We ran SOGGA on the Mg-Ti-Cu compound MgTi2Cu3 (P4/mmm) (in the MgTi2Pd3 lattice) and found that its average DOS within approximately ±0.2 eV of the Fermi level is 1.038 states/eV per atom, its spin polarization P close to the Fermi level is 5.56 % and its maximum atom-resolved spin moment is 0.385 μ_B.

We ran vdW-DF-cx on TaNbN2 (Pmma) and found that its average DOS within approximately ±0.2 eV of the Fermi level is 0.191 states/eV per atom.

We ran HSE06 on PtNi3Ge2Si2 (Amm2) (remark: doubtful: it includes the strain energy of another functional's geometry) and found that its enthalpy of formation is -0.39 eV/atom.

We ran r2SCAN on χ-WCo3 ((10-10) in-plane biaxial strain of +3%) and found that its min. optical phonon freq. at Γ (imag. as negative) is 79.97 cm-1.

We ran PBEsol on the Ti-V-Mn compound TiV2Mn3 (P4/mmm) and found that its average DOS within approximately ±0.4 eV of the Fermi level is 0.619 states/eV per atom, its spin polarization P close to the Fermi level is -13.37 % and its maximum atom-resolved spin moment is 0.368 μ_B.

When the potassium aluminum sulfide KAlS3 (Cmc21) is calculated with PBEsol, the calculated band gap E_g is 0.61 eV.

We ran MACE-MPA-0 (machine-learned potential) on the Hf-Ta-Pt compound Hf3TaPt8 (Immm) and found that its volume is 17.2 Å³ per atom.

We ran PBEsol on K2CdSiSe4 (I-4) and found that its c11 is 54.23 GPa, its c12 is 20.00 GPa, its c13 is 18.41 GPa, its c33 is 21.91 GPa and its c44 is 10.59 GPa.

When the lanthanum gold antimonide LaAuSb (P3m1) is calculated with PBEsol, the directionally averaged resistivity–mean free path product is 19.57 10⁻¹⁶ Ω m², the ρλ figure of merit for basal-plane transport is 23.04 10⁻¹⁶ Ω m², the ρλ along the c-axis is 15.05 10⁻¹⁶ Ω m², the Voigt-Reuss-Hill Poisson ratio ν_VRH is 0.270, the polycrystalline longitudinal sound velocity is 3.707 km/s and the transverse wave speed c_T in a polycrystalline solid is 2.081 km/s.

When BaPtBiO6 (P312) (+1% uniaxial strain along [11-20], other dimensions held) is calculated with MS2, the average DOS within approximately ±0.2 eV of the Fermi level is 0.880 states/eV per atom.

We ran PET-OMAD-S (machine-learned potential) on Ga4PAsSb2 (Amm2) and found that its min. optical phonon freq. at Γ (imag. as negative) is 48.17 cm-1, its average κ_L at room temperature is 17.97 W/m-K and its orientation-averaged phonon thermal conductivity at room temperature for isotopically pure material is 18.29 W/m-K.

We ran r2SCAN on LaMnGe (P4/nmm) (remark: doubtful: it relaxed to a cell whose proportions differ from the given one's by over 8%) and found that its calculated band gap E_g is 0.00 eV.

When the Mo-Ir-Cu compound Mo6IrCu (Pm-3) is calculated with BLYP (remark: doubtful: it includes the strain energy of another functional's geometry), the enthalpy of formation is 0.08 eV/atom.

We ran r2SCAN on the lead tin telluride Pb4SnTe5 (R-3m) ((0001) in-plane biaxial strain of -2%) and found that its volume is 33.7 Å³ per atom.

When YZr3 (P4/mmm) is calculated with vdW-DF-cx, the enthalpy of formation is 0.09 eV/atom.

When ZrRh2Pd (P4/mmm) (on the lattice of TiRh2Pd) is calculated with LAK, the average DOS within approximately ±0.2 eV of the Fermi level is 0.876 states/eV per atom and the average Fermi velocity is 4.008 10⁵ m/s.

When the calcium nickel arsenide Ca2Ni3As (R-3m) is calculated with SevenNet-l3i5 (machine-learned potential), the bulk modulus is 102 GPa.

We ran HISS on the V-Ag compound VAg (P4/nmm) (in the TiAg lattice) and found that its magnetic moment per atom is 0.70 μ_B/atom.

We ran LDA on TiNbGeC (P63mc) and found that its volume is 13.4 Å³ per atom.

We ran PET-OMAD-S+D3(BJ) (machine-learned potential) on WMo3SSe7 (P3m1) and found that its volume is 18.4 Å³ per atom.

When Rb2Sb2STeSe2 (P1) is calculated with HSE06 (remark: doubtful: it includes the strain energy of another functional's geometry), the formation energy referenced to the P1 phases of Rb2Sb2SSe3 and Rb2Sb2STe3 is 6.670 meV atom⁻¹.

When the tantalum vanadium nitride Ta3V3N4 (P4mm) is calculated with r2SCAN, the average DOS within approximately ±0.2 eV of the Fermi level is 0.411 states/eV per atom.

We ran HSE06 on the mercury tin lead arsenide Hg2SnPbAs4 (I-42m) and found that its enthalpy of formation is 0.01 eV/atom.

We ran PBEsol on the lithium beryllium tin selenide Li2BeSnSe4 (I-4) and found that its Θ_D (elastic) is 239.2 K.